* BaPdAs (P-6m2): r2SCAN+rVV10 n(Ba 5p) per atom summed over filled states 6.0, occupied Ba 5p band centre relative to E$_F$ -13.10 eV, n(Pd 4d) per atom summed over filled states 9.4, occupied Pd 4d band centre relative to E$_F$ -2.71 eV, n(As 4s) per atom summed over filled states 1.7, occupied As 4s band centre relative to E$_F$ -10.40 eV
* Rb$_2$LiGaSb$_2$ (Ibam, orthorhombic): r2SCAN+rVV10 n(Rb 4p) per atom summed over filled states 6.0, centroid of the occupied Rb 4p PDOS (E$_{VBM}$ = 0) -12.12 eV, n(Ga 4s) per atom summed over filled states 1.2, centroid of the occupied Ga 4s PDOS (E$_{VBM}$ = 0) -6.40 eV, n(Ga 4p) per atom summed over filled states 2.0, n(Sb 5s) per atom summed over filled states 1.6
* CaNpRh5P2 (P4/mmm): DFT-r2SCAN n(Np 6d) per atom summed over filled states 2.8, occupied Np 6d band centre relative to E$_F$ -3.00 eV, n(Np 5f) per atom summed over filled states 3.9, occupied Np 5f band centre relative to E$_F$ -1.10 eV, n(Rh 4d) per atom summed over filled states 8.3, occupied Rh 4d band centre relative to E$_F$ -2.81 eV
* C$_{13}$H$_{11}$NOS (P2$_1$, monoclinic): r2SCAN+rVV10 n(N 2p) per atom summed over filled states 3.6, centroid of the occupied N 2p PDOS (E$_{VBM}$ = 0) -5.98 eV, n(S 3p) per atom summed over filled states 3.7, centroid of the occupied S 3p PDOS (E$_{VBM}$ = 0) -3.18 eV
* TiMnGa$_5$ (P4/mmm, tetragonal): DFT-r2SCAN n(Ga 4p) per atom summed over filled states 2.2, occupied Ga 4p band centre relative to E$_F$ -4.27 eV
* Hf$_2$Nb$_2$Al$_3$ (P6/mmm, hexagonal): DFT-r2SCAN n(Hf 5d) per atom summed over filled states 3.0, occupied Hf 5d band centre relative to E$_F$ -1.96 eV, n(Nb 4d) per atom summed over filled states 4.3, occupied Nb 4d band centre relative to E$_F$ -2.16 eV, n(Al 3p) per atom summed over filled states 2.3, occupied Al 3p band centre relative to E$_F$ -3.47 eV
* Hf$_{10}$VSnSb$_4$ (I422, tetragonal): DFT-r2SCAN n(Hf 5d) per atom summed over filled states 3.2, occupied Hf 5d band centre relative to E$_F$ -1.94 eV, n(V 3d) per atom summed over filled states 3.8, occupied V 3d band centre relative to E$_F$ -1.49 eV, n(Sn 5s) per atom summed over filled states 1.2, occupied Sn 5s band centre relative to E$_F$ -8.63 eV
* RhSb$_2$O$_6$ (P4$_2$/mnm, tetragonal): DFT-r2SCAN n(Rh 4d) per atom summed over filled states 7.3, occupied Rh 4d band centre relative to E$_F$ -3.38 eV, n(Sb 5s) per atom summed over filled states 1.0, occupied Sb 5s band centre relative to E$_F$ -9.77 eV, n(Sb 5p) per atom summed over filled states 1.1, occupied Sb 5p band centre relative to E$_F$ -7.70 eV
* AcSbOSe2 (P4/nmm): r2SCAN+rVV10 n(Sb 5p) per atom summed over filled states 2.2, centroid of the occupied Sb 5p PDOS (E$_{VBM}$ = 0) -3.55 eV, n(O 2p) per atom summed over filled states 4.6, centroid of the occupied O 2p PDOS (E$_{VBM}$ = 0) -2.56 eV, n(Se 4p) per atom summed over filled states 4.5, centroid of the occupied Se 4p PDOS (E$_{VBM}$ = 0) -2.36 eV
* CuMnTe$_4$ (P2$_1$/c, monoclinic): r2SCAN+rVV10 n(Te 5p) per atom summed over filled states 4.4, occupied Te 5p band centre relative to E$_F$ -3.39 eV
* La$_2$PdAu (P2$_1$/m, monoclinic): DFT-r2SCAN n(La 5d) per atom summed over filled states 2.1, occupied La 5d band centre relative to E$_F$ -2.11 eV, n(La 4f) per atom summed over filled states 0.2, occupied La 4f band centre relative to E$_F$ -2.17 eV, n(Pd 4d) per atom summed over filled states 9.2, occupied Pd 4d band centre relative to E$_F$ -3.20 eV
* LaPd$_2$Zn$_3$ (P6/mmm, hexagonal): DFT-r2SCAN n(La 5d) per atom summed over filled states 2.5, occupied La 5d band centre relative to E$_F$ -2.30 eV, n(La 4f) per atom summed over filled states 0.2, occupied La 4f band centre relative to E$_F$ -2.32 eV, n(Pd 4d) per atom summed over filled states 9.4, occupied Pd 4d band centre relative to E$_F$ -3.23 eV
* CrF4 (P21/c): r2SCAN+U+rVV10 n(Cr 3d) per atom summed over filled states 3.7, centroid of the occupied Cr 3d PDOS (E$_{VBM}$ = 0) -3.70 eV, n(F 2p) per atom summed over filled states 5.5, centroid of the occupied F 2p PDOS (E$_{VBM}$ = 0) -3.58 eV
* CaAg2Te2 (P-3m1): r2SCAN+rVV10 n(Ag 4d) per atom summed over filled states 9.9, centroid of the occupied Ag 4d PDOS (E$_{VBM}$ = 0) -4.09 eV, n(Te 5s) per atom summed over filled states 1.8, centroid of the occupied Te 5s PDOS (E$_{VBM}$ = 0) -11.22 eV, n(Te 5p) per atom summed over filled states 5.1, centroid of the occupied Te 5p PDOS (E$_{VBM}$ = 0) -2.62 eV
* ZrSnSe$_3$S (Pmn2$_1$, orthorhombic): r2SCAN+rVV10 n(Zr 4d) per atom summed over filled states 2.5, n(Sn 5s) per atom summed over filled states 1.2, centroid of the occupied Sn 5s PDOS (E$_{VBM}$ = 0) -7.76 eV, n(Sn 5p) per atom summed over filled states 2.0, n(Se 4p) per atom summed over filled states 4.5, centroid of the occupied Se 4p PDOS (E$_{VBM}$ = 0) -2.14 eV
* hexagonal barium platinate (#186): DFT-r2SCAN n(Ba 5p) per atom summed over filled states 5.9, centroid of the occupied Ba 5p PDOS (E$_{VBM}$ = 0) -11.86 eV, n(Pt 5d) per atom summed over filled states 7.7, centroid of the occupied Pt 5d PDOS (E$_{VBM}$ = 0) -3.93 eV, n(O 2p) per atom summed over filled states 5.0, centroid of the occupied O 2p PDOS (E$_{VBM}$ = 0) -3.38 eV
* MgRh3O6 (P2/m): DFT-r2SCAN n(Rh 4d) per atom summed over filled states 7.2, occupied Rh 4d band centre relative to E$_F$ -2.80 eV, n(O 2p) per atom summed over filled states 4.9, occupied O 2p band centre relative to E$_F$ -4.26 eV
* KBaSiO$_3$(OH) (P2$_1$, monoclinic): DFT-r2SCAN n(K 3p) per atom summed over filled states 6.0, centroid of the occupied K 3p PDOS (E$_{VBM}$ = 0) -12.02 eV, n(Ba 5p) per atom summed over filled states 5.9, centroid of the occupied Ba 5p PDOS (E$_{VBM}$ = 0) -10.36 eV, n(H 1s) per atom summed over filled states 0.4, centroid of the occupied H 1s PDOS (E$_{VBM}$ = 0) -6.78 eV
* MoRh5In4 (P4/mmm): DFT-r2SCAN n(In 5p) per atom summed over filled states 2.0, occupied In 5p band centre relative to E$_F$ -4.15 eV
* Pb$_2$HIO$_6$ (P1, triclinic): DFT-r2SCAN n(I 5p) per atom summed over filled states 1.5, centroid of the occupied I 5p PDOS (E$_{VBM}$ = 0) -5.86 eV, n(O 2p) per atom summed over filled states 4.9, centroid of the occupied O 2p PDOS (E$_{VBM}$ = 0) -2.38 eV
* MgH$_{10}$As$_4$O$_{16}$ (P$\bar{1}$, triclinic): r2SCAN+rVV10 n(O 2p) per atom summed over filled states 5.0, centroid of the occupied O 2p PDOS (E$_{VBM}$ = 0) -2.53 eV
* ScZnIn (P6$_3$mc, hexagonal): DFT-r2SCAN n(In 5p) per atom summed over filled states 3.1, occupied In 5p band centre relative to E$_F$ -2.46 eV
* CsHg(CO3)2 (C2/c): DFT-r2SCAN n(Cs 5p) per atom summed over filled states 6.0, occupied Cs 5p band centre relative to E$_F$ -5.86 eV, n(Hg 5d) per atom summed over filled states 9.8, occupied Hg 5d band centre relative to E$_F$ -5.62 eV, n(C 2p) per atom summed over filled states 1.4, occupied C 2p band centre relative to E$_F$ -5.98 eV
* C8H28Cl8N4O2Sn (P-1): r2SCAN+rVV10 n(N 2p) per atom summed over filled states 3.6, centroid of the occupied N 2p PDOS (E$_{VBM}$ = 0) -6.99 eV, n(H 1s) per atom summed over filled states 0.6, centroid of the occupied H 1s PDOS (E$_{VBM}$ = 0) -5.54 eV, n(Sn 5s) per atom summed over filled states 1.1, centroid of the occupied Sn 5s PDOS (E$_{VBM}$ = 0) -7.60 eV
* Ca$_6$P$_3$F (Cmc2$_1$, orthorhombic): r2SCAN+rVV10 n(P 3p) per atom summed over filled states 4.9, occupied P 3p band centre relative to E$_F$ -2.94 eV, n(F 2p) per atom summed over filled states 5.8, occupied F 2p band centre relative to E$_F$ -8.34 eV
* La12Mn5C15 (P-62m): DFT-r2SCAN n(C 2p) per atom summed over filled states 3.1, occupied C 2p band centre relative to E$_F$ -3.27 eV
* C$_{12}$H$_{11}$N$_5$O$_2$S (Pc, monoclinic): r2SCAN+rVV10 n(N 2p) per atom summed over filled states 3.2, centroid of the occupied N 2p PDOS (E$_{VBM}$ = 0) -5.97 eV, n(S 3p) per atom summed over filled states 4.4, centroid of the occupied S 3p PDOS (E$_{VBM}$ = 0) -1.35 eV
* Sc$_6$PtP$_2$Se$_3$ (C2/m, monoclinic): DFT-r2SCAN n(Se 4p) per atom summed over filled states 4.8, occupied Se 4p band centre relative to E$_F$ -4.56 eV
* Cs$_2$KNaTe$_2$ (Ibam, orthorhombic): r2SCAN+rVV10 n(Cs 5p) per atom summed over filled states 6.0, centroid of the occupied Cs 5p PDOS (E$_{VBM}$ = 0) -8.49 eV, n(K 3p) per atom summed over filled states 6.0, centroid of the occupied K 3p PDOS (E$_{VBM}$ = 0) -13.63 eV, n(Te 5s) per atom summed over filled states 1.8, centroid of the occupied Te 5s PDOS (E$_{VBM}$ = 0) -8.99 eV
* La$_2$WO$_6$ (C2/c, monoclinic): DFT-r2SCAN n(O 2p) per atom summed over filled states 4.8, centroid of the occupied O 2p PDOS (E$_{VBM}$ = 0) -2.32 eV
* W$_3$Mo$_4$ (I4/mmm, tetragonal): DFT-r2SCAN n(W 5d) per atom summed over filled states 4.8, occupied W 5d band centre relative to E$_F$ -3.16 eV, n(Mo 4d) per atom summed over filled states 5.2, occupied Mo 4d band centre relative to E$_F$ -3.04 eV
* CaLa$_2$Mg$_6$ (P6/mmm, hexagonal): DFT-r2SCAN n(La 5d) per atom summed over filled states 3.0, occupied La 5d band centre relative to E$_F$ -1.28 eV, n(La 4f) per atom summed over filled states 0.1, occupied La 4f band centre relative to E$_F$ -0.68 eV